Simulation summary

DFT-r2SCAN gives MgZnNa4Si2Se8 in Amm2, no. 38 (under an applied pressure of 2 GPa) (remark: doubtful) a directionally averaged hole effective mass (harmonic mean) of 1.005 m_e.
vdW-DF predicts that In4Ga2Se5S in P3m1, no. 156 has a directionally averaged hole effective mass (harmonic mean) of 0.266 m_e.
DFT-HSE06 predicts that scheelite LuNbO4 ((001) plane strained biaxially by +2.4%) (remark: doubtful) has a directionally averaged hole effective mass (harmonic mean) of 2.088 m_e.
DFT (LDA) gives magnesium mercury zinc sulfide (MgHgZnS3) in Imm2, no. 44 a directionally averaged hole effective mass (harmonic mean) of 0.384 m_e.
AM05 gives lead indium oxide (Pb3In2O6) in I4/mmm, no. 139 a directionally averaged hole effective mass (harmonic mean) of 1.266 m_e.
r2SCAN+D3(BJ) predicts that CBr4 in I-42m, no. 121 (remark: doubtful) has a directionally averaged hole effective mass (harmonic mean) of 1.586 m_e.
r2SCAN+D3(BJ) gives MgGeN2 in R-3m, no. 166 a directionally averaged hole effective mass (harmonic mean) of 0.684 m_e.
BEEF-vdW predicts that Na3Ba3As2Bi in P-62m (at 1.5 GPa) has a directionally averaged hole effective mass (harmonic mean) of 0.265 m_e.
PBEsol+D3(BJ) gives Li2O in Pnma (-0.75% uniaxial strain along [001]) (remark: doubtful) a directionally averaged hole effective mass (harmonic mean) of 1.496 m_e.
DFT-PBEsol predicts that MgLaAlO4 in Aem2 (remark: doubtful) has a directionally averaged hole effective mass (harmonic mean) of 1.505 m_e.
SCAN predicts that GaAl4As4Sb in I-4m2 has a directionally averaged hole effective mass (harmonic mean) of 0.222 m_e.
DFT-PBEsol predicts that Y2GaAlN4 in C2/m (+1% uniaxial strain along [010]) has a directionally averaged hole effective mass (harmonic mean) of 0.520 m_e, an E_strain of 0.523 meV/atom and a uniaxial stress (tension positive) of 1.493 GPa.
HSE06+D3 gives CO2 in Pbcn, no. 60 (under an applied pressure of 2 GPa) (remark: doubtful) a directionally averaged hole effective mass (harmonic mean) of 2.569 m_e.
r2SCAN+D4 predicts that InSH in Pm, no. 6 (+1% uniaxial strain parallel to [001]) has a directionally averaged hole effective mass (harmonic mean) of 2.570 m_e.
SCAN predicts that KLaZr2O6 in Amm2 has a directionally averaged hole effective mass (harmonic mean) of 1.425 m_e.
DFT (LDA) predicts that C4H6I2N2Zn in Cmcm (remark: doubtful) has a directionally averaged hole effective mass (harmonic mean) of 1.231 m_e.
r2SCAN+rVV10 predicts that yttrium scandium indium nitride (YSc6InN8) in C2/m, no. 12 has a directionally averaged hole effective mass (harmonic mean) of 0.402 m_e.
rev-vdW-DF2 gives Sc4S3Te3 in Cm (remark: doubtful: the gap is so narrow that the bands may be inverted) a directionally averaged hole effective mass (harmonic mean) of 0.380 m_e.
DFT-r2SCAN gives lead indium tin oxide (PbIn2SnO6) in R-3, no. 148 (under an applied pressure of 6 GPa) (remark: doubtful: two programs disagree under PBEsol) a directionally averaged hole effective mass (harmonic mean) of 1.437 m_e.
DFT-PBEsol gives potassium magnesium fluoride (K3Mg2F7) in I4/mmm, no. 139 ((001) plane strained biaxially by -3%) a directionally averaged hole effective mass (harmonic mean) of 3.294 m_e, an E_strain of 12.22 meV/atom and an avg. in-plane stress (+ = tension) of -4.601 GPa.
DFT-r2SCAN predicts that SrTlO6Cl in P312, no. 149 (remark: doubtful: two programs disagree under PBEsol) has a directionally averaged hole effective mass (harmonic mean) of 5.803 m_e.
DFT-r2SCAN gives aluminum gallium oxide (AlGa3O6) in R3, no. 146 a directionally averaged hole effective mass (harmonic mean) of 1.458 m_e.
DFT-PBEsol gives Cd5ZnS3Se3 in P3m1 (-0.75% biaxial strain in the (10-10) plane) a directionally averaged hole effective mass (harmonic mean) of 0.237 m_e, an E_strain of 0.857 meV/atom and an avg. in-plane stress (+ = tension) of -0.597 GPa.
rev-vdW-DF2 gives PS3F in Pc, no. 7 ((100) plane strained biaxially by +2.4%) a directionally averaged hole effective mass (harmonic mean) of 1.161 m_e, an E_strain of 1.635 meV/atom and an avg. in-plane stress (+ = tension) of 0.466 GPa.